{"compound": "PtAu8Ag6", "space_group": "R-3", "method": "DFT (r2SCAN)", "DOS near EF (about ±0.4 eV) [states/eV per atom]": 0.256}
{"compound": "rhombohedral Hf6TiN7", "space_group": "#166", "system": "Se at the N position (Se_N) (site 1 of 4), 4.76% Se doping", "method": "DFT (r2SCAN)", "DOS near EF (about ±0.4 eV) [states/eV per atom]": 0.329}